Computed values

a-InGaZnO<sub>4</sub> at a low density of 4.75 g/cm³, Ga atom (bonded to 4 O at 1.83 to 1.85 Å), pristine, quenched model 2
functional: r2SCAN with semicore states
remark: such values missed their lab check; a learned potential made the glass
quadrupole coupling C_Q of ⁷¹Ga: -12.2 MHz

bare C54-TiSi2(001), reaction Ru(tmm)(CO)3 → Ru(tmm)(CO)2* + CO* (Ru(tmm)(CO)3 = tricarbonyl(trimethylenemethane)ruthenium) at a full inhibitor layer of acetic acid (bound by AcOH → C2H3O2* + H*; 3.2 per nm²), less one molecule per cell,, 1.57 nm² cell
functional: optB88-vdW//r2SCAN+rVV10
remark: not checked against measurements; a spectator ligand has slipped on or left its metal; the slab has a lower form
reaction energy (from the separated reactants to the adsorbed products): -0.35 eV

the gas-phase dissociative electron attachment e⁻ + LaCl3 → LaCl2⁻ + Cl
functional: B2GP-PLYP-D3(BJ)//ωB97X-D3(BJ)
remark: not checked against measurements
thermochemical threshold energy at 0 K: 3.97 eV

clean Cu<sub>2</sub>O(111) surface, ordered monolayer of the carboxylic acid C13H26O2 (R-COOH → RCOO* + H*, R = dodecyl, H* on a surface anion)
functional: rev-vdW-DF2
remark: this kind of calculation missed its lab check; a non-stoichiometric surface may be more stable; at one density or more, not every molecule is bonded to the surface; at one density or more, protons moved, so the layer isn't quite the equation's product; at one density or more, includes a rearrangement of the surface
packing density with the lowest energy per molecule (out of 3.23 and 4.84): 3.23 molecules/nm²

single Mo adatom on W(110) with Pb in a quarter of its top layer
functional: RPBE
remark: not checked against measurements; the adatom is metastable, as it's lower once it enters or rearranges the surface; the added element's arrangement is assumed
hopping diffusion barrier in the easiest direction: 1.688 eV
barrier for exchange with a surface atom: 1.487 eV

wurtzite AlN, substitutional Se impurity at the N site, q = +1, without phonon-carrier scattering, orientational average
functional: HSE06 (partly with r2SCAN force constants) + T-matrix and Boltzmann transport
remark: the same calculation in r2SCAN missed its lab check on dopants that give free carriers; the defect's scattering is probably a little low
threshold defect concentration (lowering the lattice thermal conductivity at 300 K by 10%): 2.9e+18 cm⁻³
threshold defect concentration (lowering the lattice thermal conductivity at 300 K by 50%): 5.2e+19 cm⁻³

Si–Ge bond cleavage in SiH(GeH<sub>3</sub>)<sub>2</sub>-GeH<sub>3</sub> (a cluster model of SiGe) by HF in aqueous solution, extra explicit waters: 3, etchant: 1 M, mechanism: associative
functional: LC-ωPBE-D3(BJ)/SMD//B3LYP-D4
remark: this method missed its lab check
Gibbs energy of the reactant complex relative to the separated reactants (25 °C): 27.5 kJ/mol
Gibbs energy of the first intermediate relative to the separated reactants (adduct, 25 °C): 89.9 kJ/mol
Gibbs energy of the second transition state relative to the separated reactants (Si-Ge breaks and H transfer, 25 °C): 122.6 kJ/mol
Gibbs energy of the second intermediate relative to the separated reactants (with the bond broken and a new group on the center, 25 °C): 115.4 kJ/mol
Gibbs energy of the product complex relative to the separated reactants (25 °C): -22.2 kJ/mol

interstitial H near the interface of fully strained Si<sub>0.5</sub>Ge<sub>0.5</sub> on Si(001), 8.1 Å into Si<sub>0.5</sub>Ge<sub>0.5</sub> from interface 1, bonded to 1 Ge + 1 Si at charge +1 and to 1 Si at charge -1
functional: HSE06
remark: one site in one model; this method missed its lab check
effective correlation energy U (charge 0): -0.60 eV

cubic MgO [Fm-3m], Mg vacancy complexed with interstitial H, ground-state configuration in each charge state
functional: HSEsol
remark: not checked against measurements
relaxation volume (charge -1, Fermi level at the valence band top): 2.3 Å³
relaxation volume (charge -1, Fermi level at the conduction band bottom): -7.9 Å³
slope of the formation energy with tensile biaxial strain in the (001) plane (charge -1, Fermi level at the valence band top, minimum over orientations): -72 meV/%
slope of the formation energy with tensile biaxial strain in the (001) plane (charge -1, Fermi level at the valence band top, maximum over orientations): -15 meV/%
slope of the formation energy with tensile strain under uniaxial stress along [110] (charge -1, Fermi level at the valence band top, minimum over orientations): -34 meV/%
slope of the formation energy with tensile strain under uniaxial stress along [110] (charge -1, Fermi level at the valence band top, maximum over orientations): -7 meV/%

sapphire (Al<sub>2</sub>O<sub>3</sub>), substitutional C impurity at the Al site complexed with a substitutional Cl impurity at the O site, charge +2, C1 symmetry, local vibrational mode: the 3rd highest of 3, mostly of atoms other than the defect's C
functional: PBEsol at r2SCAN's lattice
remark: its lab check passed, but had no case like this
harmonic wavenumber: 1062 cm-1

wurtzite AlN with Sc on 8.33% of the cation sites, (0001) film at -3% biaxial strain, one quasi-random Al44Sc4N48 cell
functional: HSE06 on r2SCAN+rVV10 geometries
remark: this method missed its lab check
calculated band gap (counting any defect levels): 5.80 eV

the reaction TaCp(NH)(CO)2* → TaCp(NH)(CO)* + CO* on N-terminated ε-TaN(10-11)
functional: r2SCAN+rVV10//rev-vdW-DF2
remark: the same calculation in rev-vdW-DF2 missed its lab check
activation barrier from the adsorbed reactant: 0.37 eV

β-Si3N4(0001) with 6.0 NH2 and 6.0 NH per nm², C atom (in C9H24HfN3; bonded to 3 H and N; C-N 1.46 Å; one of 2 alike) of the adsorbed product of the step N-H* + Hf(NEtMe)4 → N-Hf(NEtMe)3* + HNEtMe, coverage 0.67 per nm²
functional: r2SCAN ΔSCF on r2SCAN+rVV10 geometries
remark: its lab check passed, but had no case like this; the product may have lower forms
core-level C 1s binding energy (from the vacuum level of the adsorbate-free surface, calibrated to one measured line): 289.16 eV

bimolecular surface reaction of RuCl₂(CO)₃ and AlH₃ adsorbates to RuCl(CO)₃ and AlH₃Cl adsorbates on the (0001) face of ruthenium
functional: rev-vdW-DF2
remark: this method missed its lab check; the saddle has no imaginary mode on a rigid slab; the saddle is mainly another motion than the bond's breaking
activation barrier from the separately adsorbed reactants: 0.34 eV

SiC [P63mc], interstitial Cu at the triple Shockley stacking fault (5,3) on (0001), 4H polytype, Zhdanov numbers counted towards the Si face, charge +1
functional: HSE06 on r2SCAN geometries (VASP)
remark: not checked against measurements; uncertain by about 0.01 eV from the potential step across the fault
segregation energy (on the lowest site in or beside the fault, negative if bound, from the side of the polar fault on which the guest's energy is lower): 0.049 eV

freestanding Hf<sub>0.5</sub>Zr<sub>0.5</sub>O<sub>2</sub> membrane with (100) faces and 8 cation layers, derived from the tetragonal P42/nmc polymorph, planes indexed in a 3.6 × 3.6 × 5.2 Å lattice, alternating hafnium and zirconium planes, NH replacing oxygen at 3 site(s) per 37 Å² on each face
functional: one-shot HSE06 on r2SCAN+rVV10 orbitals and geometries
remark: not checked against measurements; it may have no barrier to the lower form; rough, as the bare film leaves this phase; only metastable
energy change from the bare film (per O replaced by NH, taking up NH3 and giving off H2O, negative if favorable): 1.108 eV

monoclinic HfO<sub>2</sub> [P2<sub>1</sub>/c], substitutional Hg impurity at the Hf site, μ<sub>tot</sub>(q = -1) = 1 μB, μ<sub>tot</sub>(q = -2) = 0 μB
functional: HSE06
remark: such values missed their lab check
emission width at 0 K (electron capture at charge -1): 0.49 eV

dried amorphous SiO2, with strained, exposed Si and 1.4 free OH per nm², C atom (bonded to H, 2 C and Hf; one of 5 alike) of intact adsorbed HfCp(NMe2)3, coverage 0.69 per nm²
functional: r2SCAN on r2SCAN+rVV10 geometries
remark: one small patch, and a learned potential made the glass; the surface is metastable, as it has a lower form; partly dissociated, with a bond stretched by over 18%
Bader charge of C (ground state): -0.19 e
Bader charge of C (with the core hole, counting its charge): -1.27 e
adsorbate's gain of Bader electrons with the core hole (which overstates the charge transfer): 0.13
range of the initial-state C 1s shifts over the like atoms (highest less lowest): 0.10 eV

reaction RhO(cod)* → Rh(cod)* + O* on Rh(211), cod: 1,5-cyclooctadiene
functional: r2SCAN+rVV10//rev-vdW-DF2
remark: this method puts whole depositions too far uphill; the slab's lower magnetic state isn't used
reaction energy (each species adsorbed separately): -0.39 eV

diamond cubic Si, interstitial C complexed with interstitial H, μ<sub>tot</sub>(q = +1) = 0 μB, μ<sub>tot</sub>(q = 0) = 1 μB
functional: r2SCAN + one-dimensional multiphonon theory with HSE06 coupling
remark: such values missed their lab check badly, and real capture can be far faster
direct multiphonon capture cross-section at 300 K (hole capture at charge 0): 5.6e-16 cm²

the aqueous cleavage of the Si-O bond of Si(CH=CH2)(OH)2-OSiH3 (a cluster model of a low-k film or a silane's monolayer) by water, 3 further explicit waters, in pure water, associative path
functional: ωB97M-V/SMD//B3LYP-D4
remark: this method missed its lab check; the change with temperature is unreliable
Gibbs energy barrier at 80 °C (largest rise from the reactants or any minimum reached first): 110.1 kJ/mol
log10 of the Eyring rate per bond in s⁻¹ (80 °C, in pure water): -3.4
Gibbs energy barrier at 160 °C (largest rise from the reactants or any minimum reached first): 126.1 kJ/mol
log10 of the Eyring rate per bond in s⁻¹ (160 °C, in pure water): -2.3

dissociation of adsorbed N(CH<sub>3</sub>)<sub>3</sub> into adsorbed CH<sub>3</sub>N(CH<sub>2</sub>)CH<sub>3</sub> and H on Mo(110)
functional: r2SCAN+rVV10//rev-vdW-DF2
remark: the same calculation in rev-vdW-DF2 missed its lab check
activation barrier from the adsorbed reactant: 0.62 eV
energy of the transition state relative to the gas-phase reactant: -0.73 eV

amorphous Ga2O3, O atom (bonded to 3 Ga; 3.01 Å from the defect) at interstitial H (charge -1; as a hydroxyl; nearest metals Ga at 2.4 Å, Ga at 2.7 Å, Ga at 2.8 Å, Ga at 2.9 Å and Ga at 3.1 Å)
functional: HSE06 on r2SCAN geometries
remark: such values missed their lab check; a learned potential made the glass; metals trap two of the electrons, and in HSE06 such forms are almost never as stable as charge +1
quadrupole coupling C_Q of ¹⁷O: 5.94 MHz

hydrogenated amorphous SiCN with 21 atomic percent hydrogen (simulated as Si<sub>46</sub>N<sub>32</sub>C<sub>26</sub>H<sub>28</sub>), reaction Si-C + NH3 → Si-NH2 + H-C of one molecule with one Si-C bond, scissile bond 1.96 Å, one site picked for a low-lying TS, Si reaction center bound to 1 H and 3 C, departing C bound to 4 Si at 87°, 99° and 117° from the scissile bond
functional: rev-vdW-DF2 on r2SCAN+rVV10 geometries
remark: not checked against measurements; the glass is a bond-switching model; this glass's gap and easiest reactions may be those of defects
energy of the molecule beside the bond before it reacts (relative to the free gas and the empty glass): -0.26 eV

e + HfI<sub>4</sub> → I + HfI<sub>3</sub>+ + 2e (dissociative ionization, gas phase)
functional: ωB97M-V//ωB97X-D3(BJ)
remark: not checked against measurements
thermochemical threshold energy at 0 K: 10.97 eV

isolated neutral Cd–Re atom pair, lowest state identified, atoms colliding head-on, vs. initial relative kinetic energy
functional: scalar-relativistic MP2
remark: not checked against measurements; lacks spin-orbit coupling, which matters here; less sure, as one determinant describes the pair poorly
distance of closest approach (at 1 eV): 2.446 Å

F_O in amorphous Ga-Zn oxide (Ga:Zn = 1:2), oxygen position formerly bound to one gallium (1.89 Å) and three zinc atoms (1.96, 2.01, 2.02 Å)
functional: HSE06 (relaxed in HSE06)
remark: a learned potential made the glass; not checked against measurements; one site in one model
reaction energy of filling the O vacancy (negative if favourable) (from ½F2, charge 0 when empty and +1 when filled, Fermi level at the conduction band minimum): -4.25 eV
reaction energy of filling the O vacancy (negative if favourable) (from ½F2, charge +2 when empty and +1 when filled, Fermi level at the conduction band minimum): -4.81 eV

non-crystalline In-Zn oxide of metal composition In:Zn = 1:3, Zn atom (bonded to 5 O; 3.78 Å from the defect) at an O vacancy holding one H (charge -1; as H on metal; the missing O was bonded to 2 In and 2 Zn; nearest metals Zn at 1.8 Å, In at 2.0 Å, In at 2.3 Å, Zn at 2.4 Å and Zn at 3.3 Å)
functional: HSE06 on r2SCAN geometries
remark: such values missed their lab check; a learned potential made the glass; it may ionize in a larger cell; metals trap two of the electrons, and in HSE06 such forms are almost never as stable as charge +1
quadrupole coupling C_Q of ⁶⁷Zn: -21.0 MHz

non-crystalline In–Ga–Zn oxide with [In]:[Ga]:[Zn] = 3:1:1, In atom (bonded to 5 O; 2.68 Å from the defect) at an O vacancy (charge +2; the missing O was bonded to 1 In and 3 Zn; nearest metals Zn at 2.2 Å, Zn at 2.6 Å, In at 2.7 Å, Zn at 2.7 Å and Zn at 3.3 Å)
functional: r2SCAN
remark: such values missed their lab check, which had only other elements; a learned potential made the glass; the sign means little, as η is near 1
quadrupole coupling C_Q of ¹¹⁵In: -298 MHz
field-gradient asymmetry η: 0.96

the gas-phase reaction Sn(nBu)Cl3 → SnCl3 + nBu
functional: a collision-limit estimate on PBE0-D3(BJ)
remark: not checked against measurements
log10 of an upper bound on the high-pressure rate constant in s⁻¹ (200 °C): -9.4
log10 of an upper bound on the high-pressure rate constant in s⁻¹ (300 °C): -4.2
log10 of an upper bound on the high-pressure rate constant in s⁻¹ (400 °C): -0.6

clean TiN(100), reaction [C6H6N]* + HfCl4 → Cl* + [C6H6N]HfCl3 at a full inhibitor layer of aniline (bound by aniline → C6H6N* + ½ H2; 4.5 per nm²), surface cell area 1.78 nm², p = 10 Pa
functional: transition-state theory on r2SCAN+rVV10
remark: not checked against measurements; from a constrained structure, not a true saddle; the constraint may raise the top; with estimated vibrations
log10 of the prefactor of the reaction from the adsorbed state in s⁻¹ (250 °C): 11.6
log10 of the rate constant of the reaction from the adsorbed state in s⁻¹ (250 °C): -1.8

amorphous In-Ga-Zn oxide (In:Ga:Zn = 5:1:6), O atom (bonded to 2 In, 1 Ga and 1 Zn; 3.32 Å from the defect) at interstitial H (charge +1; as a hydroxyl; nearest metals Zn at 2.2 Å, Zn at 2.5 Å, In at 2.6 Å, In at 2.7 Å and Ga at 2.9 Å)
functional: LAK on r2SCAN geometries
remark: such values missed their lab check; a learned potential made the glass
quadrupole coupling C_Q of ¹⁷O: -2.68 MHz